monoclinic hafnium oxide in P21/c, sodium-on-hafnium substitution (NaHf), charge -2, spin 1/2, about C1 symmetry, nucleus: Hf with 7 O at 1.98 to 2.28 Å, 4.68 Å from the atom with the most spin; DD-PBE0 on HSE06 geometries (remark: this charge is never the stable one; the isotropic part lacks core polarization); isotropic ¹⁷⁷Hf hyperfine coupling a 2.05 MHz; axial ¹⁷⁷Hf hyperfine coupling b (A∥ = a + 2b) 0.30 MHz